DFT results

When cubic VIrGe (F4̄3m) is calculated with DFT (PBEsol), the shear modulus (VRH average) is 68.15 GPa, the Young's modulus (Voigt–Reuss–Hill average) is 184.0 GPa, the single-crystal elastic constant C11 is 270.8 GPa, the single-crystal elastic constant C12 is 172.0 GPa and the single-crystal elastic constant C44 is 84.53 GPa. We ran rigid-ion Morse (force field) on cubic Ba₃GeO₅ (P4̄3m) and found that its shear modulus (VRH average) is 25.37 GPa, its Young's modulus (Voigt–Reuss–Hill average) is 66.28 GPa, its single-crystal elastic constant C11 is 78.56 GPa, its single-crystal elastic constant C12 is 46.26 GPa, its single-crystal elastic constant C44 is 34.34 GPa and its Hill-averaged Poisson ratio is 0.306. When triclinic Hg₃GeS₄ (P1) is calculated with rVV10, the shear modulus (VRH average) is 16.24 GPa, the Young's modulus (Voigt–Reuss–Hill average) is 42.61 GPa and the Hill-averaged Poisson ratio is 0.312. We ran PET-MAD-S 1.6 (machine-learned potential) on monoclinic In₃AlAs₃Sb (Pm) and found that its shear modulus (VRH average) is 25.25 GPa, its Young's modulus (Voigt–Reuss–Hill average) is 65.52 GPa, its Hill-averaged Poisson ratio is 0.298, its hardness (Vickers, empirical estimate) is 3.812 GPa, its polycrystalline longitudinal elastic wave velocity vl is 4.095 km s⁻¹ and its polycrystalline transverse sound velocity is 2.197 km s⁻¹. We ran PET-OMat-S+D3(BJ) (machine-learned potential) on trigonal strontium metaniobate (SrNb₂O₆) (P3̄1m) and found that its shear modulus (VRH average) is 41.00 GPa, its Young's modulus (Voigt–Reuss–Hill average) is 107.7 GPa, its single-crystal elastic constant C11 is 220.0 GPa, its single-crystal elastic constant C12 is 119.0 GPa, its single-crystal elastic constant C13 is 54.09 GPa and its single-crystal elastic constant C33 is 92.12 GPa. We ran PET-OMAD-S (machine-learned potential) on tetragonal Cu₂GaBS₄ (I4̄) and found that its shear modulus (VRH average) is 45.65 GPa, its Young's modulus (Voigt–Reuss–Hill average) is 118.8 GPa, its highest phonon frequency at q = 0 for the cell used in the calculation is 609.6 1/cm, its ΔH_mix relative to CuBS₂ (I4̄2d) and CuGaS₂ (I4̄2d) is 8.975 meV atom⁻¹, its Hill-averaged Poisson ratio is 0.301 and its polycrystalline longitudinal elastic wave velocity vl is 6.052 km s⁻¹. We ran DFT (PBEsol) on CoSnCl6 (R-3) and found that its shear modulus (VRH average) is 21.77 GPa, its Young's modulus (Voigt–Reuss–Hill average) is 52.73 GPa, its single-crystal elastic constant C11 is 50.00 GPa, its single-crystal elastic constant C12 is 9.41 GPa, its single-crystal elastic constant C13 is 23.38 GPa and its single-crystal elastic constant C33 is 74.36 GPa. When monoclinic La₂Bi₂O₄SeS (Pm) is calculated with DFT (PBEsol), the shear modulus (VRH average) is 22.01 GPa, the Young's modulus (Voigt–Reuss–Hill average) is 60.50 GPa, the highest phonon frequency at q = 0 for the cell used in the calculation is 441.0 1/cm, the ΔH_mix relative to LaBiO₂Se (P21/m) and LaBiO₂S (P21/m) is 3.065 meV atom⁻¹, the Hill-averaged Poisson ratio is 0.374 and the polycrystalline longitudinal elastic wave velocity vl is 3.908 km s⁻¹. When Cs2PdTe2 (Immm) is calculated with PET-OMAD-S (machine-learned potential), the shear modulus (VRH average) is 7.41 GPa, the Young's modulus (Voigt–Reuss–Hill average) is 19.91 GPa, the Hill-averaged Poisson ratio is 0.343, the polycrystalline longitudinal elastic wave velocity vl is 2.353 km s⁻¹, the polycrystalline transverse sound velocity is 1.149 km s⁻¹ and the Debye characteristic temperature from elastic data is 115.2 K. When monoclinic Pb₃Sn₂ZnTe₆ (C2/m) is calculated with DFT (PBEsol) (remark: doubtful: differences from other cells or methods may come from unequal k-meshes, smearings or other settings), the shear modulus (VRH average) is 22.48 GPa and the Young's modulus (Voigt–Reuss–Hill average) is 57.84 GPa. When triclinic Ga₂Al₂TeS₃Se₂ (P1) is calculated with MACE-MPA-0 (machine-learned potential), the shear modulus (VRH average) is 18.94 GPa, the Young's modulus (Voigt–Reuss–Hill average) is 46.79 GPa, the highest phonon frequency at q = 0 for the cell used in the calculation is 451.6 1/cm, the ΔH_mix relative to GaAlS₂Se (Cm) and GaAlTe₂Se (Cm) is 18.18 meV atom⁻¹, the Hill-averaged Poisson ratio is 0.235 and the polycrystalline longitudinal elastic wave velocity vl is 3.845 km s⁻¹. We ran PET-OMat-S (machine-learned potential) on trigonal TiMo₂CN₂ (P3m1) and found that its shear modulus (VRH average) is 180.3 GPa, its Young's modulus (Voigt–Reuss–Hill average) is 451.1 GPa, its single-crystal elastic constant C11 is 542.4 GPa, its single-crystal elastic constant C12 is 178.9 GPa, its single-crystal elastic constant C13 is 153.0 GPa and its single-crystal elastic constant C33 is 666.4 GPa. When trigonal Sc₃HfSn₂C₂ (P3m1) is calculated with SevenNet-l3i5 (machine-learned potential), the shear modulus (VRH average) is 50.81 GPa, the Young's modulus (Voigt–Reuss–Hill average) is 129.6 GPa, the single-crystal elastic constant C11 is 169.8 GPa, the single-crystal elastic constant C12 is 70.14 GPa, the single-crystal elastic constant C13 is 61.15 GPa and the single-crystal elastic constant C33 is 142.9 GPa. We ran EAM (force field) on tetragonal Pt₄Cu (I4/m) and found that its shear modulus (VRH average) is 73.70 GPa, its Young's modulus (Voigt–Reuss–Hill average) is 202.8 GPa, its single-crystal elastic constant C11 is 353.2 GPa, its single-crystal elastic constant C12 is 221.9 GPa, its single-crystal elastic constant C13 is 240.3 GPa and its single-crystal elastic constant C33 is 342.5 GPa. When ScGaAl (Pmma) is calculated with PET-MAD-S 1.6 (machine-learned potential), the shear modulus (VRH average) is 58.82 GPa, the Young's modulus (Voigt–Reuss–Hill average) is 142.9 GPa, the Hill-averaged Poisson ratio is 0.215, the polycrystalline longitudinal elastic wave velocity vl is 6.034 km s⁻¹, the polycrystalline transverse sound velocity is 3.637 km s⁻¹ and the Debye characteristic temperature from elastic data is 460.0 K. When orthorhombic Ca₂RuIrGaSi (Pmm2) is calculated with PET-MAD-S 1.6 (machine-learned potential), the shear modulus (VRH average) is 22.73 GPa, the Young's modulus (Voigt–Reuss–Hill average) is 53.72 GPa, the Hill-averaged Poisson ratio is 0.182, the polycrystalline longitudinal elastic wave velocity vl is 3.064 km s⁻¹, the polycrystalline transverse sound velocity is 1.911 km s⁻¹ and the Debye characteristic temperature from elastic data is 227.4 K. When triclinic Sc₂SnSi₃O₁₁ (P1) is calculated with rVV10, the shear modulus (VRH average) is 27.81 GPa, the Young's modulus (Voigt–Reuss–Hill average) is 69.61 GPa and the Hill-averaged Poisson ratio is 0.252. We ran PET-OMat-S (machine-learned potential) on tetragonal Y₃ScPt₄ (P4/mmm) and found that its shear modulus (VRH average) is 40.71 GPa, its Young's modulus (Voigt–Reuss–Hill average) is 109.2 GPa, its single-crystal elastic constant C11 is 173.3 GPa, its single-crystal elastic constant C12 is 85.11 GPa, its single-crystal elastic constant C13 is 84.71 GPa and its single-crystal elastic constant C33 is 180.3 GPa. When tetragonal TiCuAl₂ (I4̄m2) is calculated with PET-OMat-S (machine-learned potential), the shear modulus (VRH average) is 48.55 GPa, the Young's modulus (Voigt–Reuss–Hill average) is 125.7 GPa, the Hill-averaged Poisson ratio is 0.295, the polycrystalline longitudinal elastic wave velocity vl is 6.030 km s⁻¹, the polycrystalline transverse sound velocity is 3.252 km s⁻¹ and the Debye characteristic temperature from elastic data is 438.6 K. We ran MACE-MPA-0 (machine-learned potential) on Ti4GaO2S (P-6m2) (remark: doubtful: it relaxed to a cell whose proportions differ from the given one's by over 8%) and found that its shear modulus (VRH average) is 65.99 GPa, its Young's modulus (Voigt–Reuss–Hill average) is 172.9 GPa, its single-crystal elastic constant C11 is 209.8 GPa, its single-crystal elastic constant C12 is 103.3 GPa, its single-crystal elastic constant C13 is 125.4 GPa and its single-crystal elastic constant C33 is 249.5 GPa. We ran PET-OMAD-S (machine-learned potential) on trigonal Ba₂CaS₃ (P3̄m1) and found that its shear modulus (VRH average) is 27.70 GPa, its Young's modulus (Voigt–Reuss–Hill average) is 69.73 GPa, its single-crystal elastic constant C11 is 79.56 GPa, its single-crystal elastic constant C12 is 28.36 GPa, its single-crystal elastic constant C13 is 34.33 GPa and its single-crystal elastic constant C33 is 80.95 GPa. When Hg6S4SeTe (P3m1) is calculated with PET-OMat-S (machine-learned potential), the shear modulus (VRH average) is 14.13 GPa, the Young's modulus (Voigt–Reuss–Hill average) is 38.20 GPa, the single-crystal elastic constant C11 is 60.69 GPa, the single-crystal elastic constant C12 is 34.64 GPa, the single-crystal elastic constant C13 is 30.23 GPa and the single-crystal elastic constant C33 is 75.79 GPa. We ran SevenNet-0+D3(BJ) (machine-learned potential) on monoclinic Ba₄SrN₂S₂ (C2/m) and found that its shear modulus (VRH average) is 14.16 GPa, its Young's modulus (Voigt–Reuss–Hill average) is 37.48 GPa, its highest phonon frequency at q = 0 for the cell used in the calculation is 291.0 1/cm, its ΔH_mix relative to Sr₅N₂S₂ (C2/m) and Ba₅N₂S₂ (C2/m) is 17.4 meV atom⁻¹, its Hill-averaged Poisson ratio is 0.323 and its polycrystalline longitudinal elastic wave velocity vl is 3.443 km s⁻¹. When monoclinic SrZrPb₂O₇ (C2) is calculated with SevenNet-l3i5 (machine-learned potential), the shear modulus (VRH average) is 45.14 GPa, the Young's modulus (Voigt–Reuss–Hill average) is 116.3 GPa, the Hill-averaged Poisson ratio is 0.289, the polycrystalline longitudinal elastic wave velocity vl is 4.575 km s⁻¹, the polycrystalline transverse sound velocity is 2.494 km s⁻¹ and the Debye characteristic temperature from elastic data is 338.3 K. When tetragonal W₂SO₅ (P4mm) is calculated with PET-MAD-S 1.6 (machine-learned potential), the shear modulus (VRH average) is 31.42 GPa, the Young's modulus (Voigt–Reuss–Hill average) is 78.45 GPa, the highest phonon frequency at q = 0 for the cell used in the calculation is 1054 1/cm and the Hill-averaged Poisson ratio is 0.248. When In2Ga2Al3Sb7 (R3m) is calculated with DFT (PBEsol), the shear modulus (VRH average) is 25.83 GPa, the Young's modulus (Voigt–Reuss–Hill average) is 65.94 GPa, the single-crystal elastic constant C11 is 86.84 GPa, the single-crystal elastic constant C12 is 32.60 GPa, the single-crystal elastic constant C13 is 27.10 GPa and the single-crystal elastic constant C33 is 95.26 GPa. We ran r2SCAN meta-GGA on monoclinic LaY₃Se₈ (Cm) and found that its shear modulus (VRH average) is 23.17 GPa, its Young's modulus (Voigt–Reuss–Hill average) is 61.64 GPa, its highest phonon frequency at q = 0 for the cell used in the calculation is 283.4 1/cm, its Hill-averaged Poisson ratio is 0.331, its polycrystalline longitudinal elastic wave velocity vl is 4.194 km s⁻¹ and its polycrystalline transverse sound velocity is 2.110 km s⁻¹. We ran PET-OMat-S (machine-learned potential) on rhombohedral Ti₃Bi₂ (R3̄m) and found that its shear modulus (VRH average) is 34.03 GPa, its Young's modulus (Voigt–Reuss–Hill average) is 88.90 GPa, its single-crystal elastic constant C11 is 122.9 GPa, its single-crystal elastic constant C12 is 63.32 GPa, its single-crystal elastic constant C13 is 50.01 GPa and its single-crystal elastic constant C33 is 116.7 GPa. When TiNiP (P-6m2) is calculated with PET-OMat-S (machine-learned potential), the shear modulus (VRH average) is 81.28 GPa, the Young's modulus (Voigt–Reuss–Hill average) is 210.4 GPa, the single-crystal elastic constant C11 is 323.0 GPa, the single-crystal elastic constant C12 is 176.1 GPa, the single-crystal elastic constant C13 is 102.2 GPa and the single-crystal elastic constant C33 is 202.2 GPa. We ran DFT (PBEsol) on InGa6As5Sb2 (Imm2) and found that its shear modulus (VRH average) is 34.33 GPa, its Young's modulus (Voigt–Reuss–Hill average) is 86.67 GPa, its Hill-averaged Poisson ratio is 0.262, its hardness (Vickers, empirical estimate) is 5.184 GPa, its polycrystalline longitudinal elastic wave velocity vl is 4.419 km s⁻¹ and its polycrystalline transverse sound velocity is 2.509 km s⁻¹. When La2Cr2O3Te2 (I4/mmm) is calculated with PET-OMat-S (machine-learned potential) (remark: not the ground state), the shear modulus (VRH average) is 21.85 GPa, the Young's modulus (Voigt–Reuss–Hill average) is 59.28 GPa, the single-crystal elastic constant C11 is 148.5 GPa, the single-crystal elastic constant C12 is 64.57 GPa, the single-crystal elastic constant C13 is 45.93 GPa and the single-crystal elastic constant C33 is 68.59 GPa. We ran PET-OMat-S+D3(BJ) (machine-learned potential) on MgCdZn2Te4 (P3m1) and found that its shear modulus (VRH average) is 15.65 GPa, its Young's modulus (Voigt–Reuss–Hill average) is 41.81 GPa, its single-crystal elastic constant C11 is 63.98 GPa, its single-crystal elastic constant C12 is 35.33 GPa, its single-crystal elastic constant C13 is 25.46 GPa and its single-crystal elastic constant C33 is 82.11 GPa.